Calculations on the reaction Si2H6* → 2 SiH3* on Si-terminated CoSi2(111) precovered with 1.3 iPr-amd per nm² (1.49 nm² cell, iPr-amd: N,N'-diisopropylacetamidinate) with harmonic transition-state theory on optB88-vdW//rev-vdW-DF2 (remark: the same calculation in rev-vdW-DF2 missed its lab check on clean surfaces' barriers) yield a log10 k<sub>fwd</sub> (s⁻¹) at 200 °C of -1.6, a log10 k<sub>fwd</sub> (s⁻¹) at 300 °C of 0.6, a log10 k<sub>fwd</sub> (s⁻¹) at 400 °C of 2.1, a base-10 logarithm of the per-site reverse rate constant in s⁻¹ at 300 °C and unit coverages of -5.8 and a log₁₀ of the reaction probability per gas-surface collision at 300 °C, without blocking by the layer of -10.9. With harmonic transition-state theory on optB88-vdW//rev-vdW-DF2, we obtain for the reaction CH3CH2OH* → CH3CHOH* + H* on Rh(111) precovered with 1.9 (EtCp) per nm² (1.57 nm² cell) (remark: the same calculation in rev-vdW-DF2 missed its lab check on clean surfaces' barriers) a log10 k<sub>fwd</sub> (s⁻¹) at 200 °C of 5.9, a log10 k<sub>fwd</sub> (s⁻¹) at 300 °C of 7.0, a log10 k<sub>fwd</sub> (s⁻¹) at 400 °C of 7.8 and a base-10 logarithm of the per-site reverse rate constant in s⁻¹ at 300 °C and unit coverages of 7.4. Calculations on CH<sub>2</sub>CH<sub>2</sub>CO(ads) → CHCH<sub>2</sub>CO(ads) + H(ads) on the Ir(100) surface with harmonic transition-state theory on optB88-vdW//rev-vdW-DF2 (remark: the same calculation in rev-vdW-DF2 missed its lab check on barriers) yield a log10 k<sub>fwd</sub> (s⁻¹) at 200 °C of 10.3, a log10 k<sub>fwd</sub> (s⁻¹) at 300 °C of 10.9, a log10 k<sub>fwd</sub> (s⁻¹) at 400 °C of 11.4 and a base-10 logarithm of the per-site reverse rate constant in s⁻¹ at 300 °C and unit coverages of 7.6. Calculations on the reaction Ru(cyclo[CH2CHCHCHCHCH])(PhEt)* → Ru(PhEt)* + cyclo[CH2CHCHCHCHCH]* on Ru(10-11) (PhEt: ethylbenzene) with harmonic transition-state theory on r2SCAN+rVV10//rev-vdW-DF2 (remark: the same calculation in rev-vdW-DF2 missed its lab check on barriers; an adsorbate's ring lies on the surface, and has nearly left its metal; the saddle is mainly another motion than the bond's breaking) yield a log10 k<sub>fwd</sub> (s⁻¹) at 200 °C of 10.6, a log10 k<sub>fwd</sub> (s⁻¹) at 300 °C of 11.0 and a log10 k<sub>fwd</sub> (s⁻¹) at 400 °C of 11.3. With harmonic transition-state theory on RPBE//rev-vdW-DF2, we obtain for the reaction Mo(CH2CHCH2)Cp(CO)2* → Mo(CH2CCH2)Cp(CO)2* + H* on Mo(321) precovered with 10.8 H per nm² (slab cell with a surface area of 1.67 nm²) (remark: an adsorbate's ring lies on the surface, and has nearly left its metal; the barrier may be too low, as DFT didn't follow the whole path; may be too fast, as any rise to the separated fragments isn't counted; the reactant is unbound in this method, so this means little) a log10 k<sub>fwd</sub> (s⁻¹) at 200 °C of 13.0, a log10 k<sub>fwd</sub> (s⁻¹) at 300 °C of 13.1 and a log10 k<sub>fwd</sub> (s⁻¹) at 400 °C of 13.1. Calculations on adsorbed Si(CH3)(CHCH2) splitting into adsorbed SiCH3 and CH2CH on the η2-CuAl(001) slab (Al/Cu-terminated, axes b < c < a) with harmonic transition-state theory on rev-vdW-DF2 (remark: this method missed its lab check on barriers) yield a log10 k<sub>fwd</sub> (s⁻¹) at 200 °C of 1.8, a log10 k<sub>fwd</sub> (s⁻¹) at 300 °C of 4.0, a log10 k<sub>fwd</sub> (s⁻¹) at 400 °C of 5.5 and a base-10 logarithm of the per-site reverse rate constant in s⁻¹ at 300 °C and unit coverages of 5.2. With harmonic transition-state theory on RPBE//rev-vdW-DF2, we obtain for the reaction CH3C(CH2)OH* → CH3C(CH)OH* + H* on Al-terminated NiAl(100) (remark: further bonds break past the saddle) a log10 k<sub>fwd</sub> (s⁻¹) at 200 °C of -2.0, a log10 k<sub>fwd</sub> (s⁻¹) at 300 °C of 0.6, a log10 k<sub>fwd</sub> (s⁻¹) at 400 °C of 2.5, a base-10 logarithm of the per-site reverse rate constant in s⁻¹ at 300 °C and unit coverages of 1.1 and a log₁₀ of the surface reaction probability per collision from the gas phase at 300 °C of -6.2. Calculations on the reaction AlH3(N(CH3)3)* → AlH2(N(CH3)3)* + H* on Al-terminated RuAl(100) precovered with 2.5 (EtCp) per nm² (slab cell with a surface area of 1.61 nm²) with harmonic transition-state theory on optB88-vdW//rev-vdW-DF2 (remark: the same calculation in rev-vdW-DF2 missed its lab check on clean surfaces' barriers; the layer rearranges into a higher form than its reference, and a lower one may exist; the search may have missed a lower arrangement of the layer; may be too fast, as any rise to the separated fragments isn't counted) yield a log10 k<sub>fwd</sub> (s⁻¹) at 200 °C of -0.3, a log10 k<sub>fwd</sub> (s⁻¹) at 300 °C of 2.1 and a log10 k<sub>fwd</sub> (s⁻¹) at 400 °C of 3.9. Calculations on the reaction Mo((CH3)3CN)2(N(CH3)2)2* → Mo((CH3)3CN)2(CH3NCH2)(N(CH3)2)* + H* on Si-terminated tetragonal MoSi2(112) precovered with 1.8 (CH3)3CN per nm² (slab cell with a surface area of 1.65 nm²) with harmonic transition-state theory on RPBE//rev-vdW-DF2 (remark: the surface itself rearranges; the barrier may be far too high, as the path may not begin at the reactant's lowest pose; only an estimate, as no saddle converged; may be too fast, as any rise to the separated fragments isn't counted; the reactant is unbound in this method, so this means little) yield a log10 k<sub>fwd</sub> (s⁻¹) at 200 °C of 6.7, a log10 k<sub>fwd</sub> (s⁻¹) at 300 °C of 7.9 and a log10 k<sub>fwd</sub> (s⁻¹) at 400 °C of 8.7. Calculations on the reaction SiH4* + Cl* → SiH3* + HCl* on Si-terminated C54-TiSi2(111) precovered with 10.3 Cl per nm² (1.36 nm² cell) with harmonic transition-state theory on RPBE//rev-vdW-DF2 (remark: the surface itself rearranges; the layer rearranges into a lower form than its reference; the layer has a lower arrangement that the search missed; the layer rearranges into a higher form than its reference, and a lower one may exist; may include a further rebuilding of the surface; a lower path may have been missed; only an estimate, as no saddle converged) yield a log10 k<sub>fwd</sub> (s⁻¹ per site, unit coverages) at 200 °C of -17.0, a log10 k<sub>fwd</sub> (s⁻¹ per site, unit coverages) at 300 °C of -12.2 and a log10 k<sub>fwd</sub> (s⁻¹ per site, unit coverages) at 400 °C of -8.9. Calculations on NHN(ads) → NH(ads) + N(ads) on the Pt(111) surface with harmonic transition-state theory on RPBE//rev-vdW-DF2 yield a log10 k<sub>fwd</sub> (s⁻¹) at 200 °C of -8.4, a log10 k<sub>fwd</sub> (s⁻¹) at 300 °C of -4.7, a log10 k<sub>fwd</sub> (s⁻¹) at 400 °C of -2.0 and a base-10 logarithm of the per-site reverse rate constant in s⁻¹ at 300 °C and unit coverages of -7.7. With harmonic transition-state theory on rev-vdW-DF2, we obtain for the reaction Al(N(CH3)2)(CH3)2* → Al(N(CH3)2)(CH3)* + CH3* on Al-terminated D023-ZrAl3(110) (remark: this method missed its lab check on barriers; no saddle, as the path falls straight to the products) a log10 k<sub>fwd</sub> (s⁻¹) at 200 °C of 13.0, a log10 k<sub>fwd</sub> (s⁻¹) at 300 °C of 13.1, a log10 k<sub>fwd</sub> (s⁻¹) at 400 °C of 13.1, a base-10 logarithm of the per-site reverse rate constant in s⁻¹ at 300 °C and unit coverages of 10.3 and a log₁₀ of the surface reaction probability per collision from the gas phase at 300 °C of 0.0.